First-principles data

Task: estimate the SevenNet-l3i5 (machine-learned potential) result for Ba3GaO4F [No. 140].
Answer: bulk modulus B0 74 GPa

Task: estimate the DFT (PBEsol) result for AgPtB [No. 164] (-1% [11-20] uniaxial strain).
Answer: atomic volume 13.0 Å³/atom

Task: estimate the r2SCAN meta-GGA result for S [No. 15] (+4.5% [010]/[001] shear strain).
Answer: me* 0.55 mₑ

Q: What does r2SCAN meta-GGA give for PtAuAg10 [No. 8] (+0.8% [010] uniaxial strain)?
A: The unit-cell edge length a is 5.739 Å, the lattice parameter b is 9.570 Å, the unit-cell edge length c is 7.643 Å, the calculated density is 11.85 g/cm3, the ⟨dNN⟩ is 2.861 Å and the smallest first-neighbour distance of gold is 2.869 Å.

Task: estimate the LAK result for BaCaBiBr [No. 166].
Answer: calculated band-gap energy 2.03 eV

Q: What does r2SCAN+rVV10+SOC give for C16H11BrO [No. 1]?
A: The hole conductivity effective mass (directional harmonic mean) is 2.482 mₑ.

Task: estimate the MACE-MPA-0 (machine-learned potential) result for RhSn4 [No. 152] (+1% (11-20) biaxial strain).
Answer: atomic volume 23.8 Å³/atom

Task: estimate the DFT-LDA result for RbKSc2S4 [No. 187].
Answer: me* 0.60 mₑ